Simulation summary

formula  functional  remark  result
amorphous Al0.6Si0.24Ca0.16O1.18N0.24  r2SCAN with HSE06's shift  a learned potential made the glass  calculated Tauc gap energy ET 5.35 eV; refractive index (633 nm) 1.722
amorphous Sb30Ge9Se61  r2SCAN with HSE06's shift  a learned potential made the glass; this method failed a lab check: Tauc gap, between like materials  calculated Tauc gap energy ET 1.52 eV
amorphous Ta2O5-La2O3 (molar ratio 87:13)  r2SCAN with HSE06's shift  a learned potential made the glass  calculated Tauc gap energy ET 4.73 eV; refractive index (633 nm) 2.067
amorphous Hf0.77Al0.23O1.35N0.36  r2SCAN with HSE06's shift  a learned potential made the glass  calculated Tauc gap energy ET 4.12 eV; refractive index (633 nm) 2.183